Simulation summary

formula	symmetry	theory	valence spin splitting [meV]	valence spin splitting coefficient α [eV Å]	conduction spin splitting [meV]	conduction spin splitting coefficient α [eV Å]
CsYMgS₃	Cmcm	r²SCAN with spin–orbit coupling	0.00	0.00	0.00	0.00